Within r2SCAN+U, a (001) slab of strontium manganese molybdenum oxide Sr2MnMoO6 [#87] (terminated by O over 2 Sr, from the bulk band edges) is found to have an ionization potential of 2.87 eV.